formula, symmetry, functional, result
La2RhAs2, P63/mmc, r2SCAN+rVV10, mean atoms-in-molecules (AIM) basin volume for La 22.3 Å3; mean atoms-in-molecules (AIM) basin volume for Rh 21.5 Å3; mean atoms-in-molecules (AIM) basin volume for As 29.0 Å3
Co2MnO6, P-1, r2SCAN+U+rVV10, mean atoms-in-molecules (AIM) basin volume for Co 6.7 Å3; mean atoms-in-molecules (AIM) basin volume for Mn 6.7 Å3; mean atoms-in-molecules (AIM) basin volume for O 11.8 Å3
YAg6Ga2, P4/mmm, DFT-r2SCAN, mean atoms-in-molecules (AIM) basin volume for Y 17.1 Å3; mean atoms-in-molecules (AIM) basin volume for Ag 18.6 Å3; mean atoms-in-molecules (AIM) basin volume for Ga 19.1 Å3
La3YTi4O14, R-3m, DFT-r2SCAN, mean atoms-in-molecules (AIM) basin volume for La 17.4 Å3; mean atoms-in-molecules (AIM) basin volume for Y 12.6 Å3; mean atoms-in-molecules (AIM) basin volume for Ti 7.0 Å3; mean atoms-in-molecules (AIM) basin volume for O 13.2 Å3
NiPt9Al2, P4/mmm, DFT-r2SCAN, mean atoms-in-molecules (AIM) basin volume for Ni 10.0 Å3; mean atoms-in-molecules (AIM) basin volume for Pt 17.2 Å3; mean atoms-in-molecules (AIM) basin volume for Al 5.0 Å3
Y2Fe2RhIr2B4, Fmmm, DFT-r2SCAN, mean atoms-in-molecules (AIM) basin volume for Y 14.1 Å3; mean atoms-in-molecules (AIM) basin volume for Fe 11.7 Å3; mean atoms-in-molecules (AIM) basin volume for Rh 16.7 Å3; mean atoms-in-molecules (AIM) basin volume for Ir 17.4 Å3; mean atoms-in-molecules (AIM) basin volume for B 9.2 Å3
ZrCoGa2, I4mm, DFT-r2SCAN, mean atoms-in-molecules (AIM) basin volume for Zr 14.0 Å3; mean atoms-in-molecules (AIM) basin volume for Co 14.8 Å3; mean atoms-in-molecules (AIM) basin volume for Ga 15.9 Å3
SrAu2, I41/amd, DFT-r2SCAN, mean atoms-in-molecules (AIM) basin volume for Sr 19.5 Å3; mean atoms-in-molecules (AIM) basin volume for Au 29.9 Å3